Computed values

Task: estimate the optB86b-vdW result for TiGeTe4 (P21212, #18) (remark: doubtful: it includes the strain energy of another functional's geometry).
Answer: enthalpy of mixing ΔH_mix from the Pbcn end members GeTe2 and TiTe2 10.21 meV/atom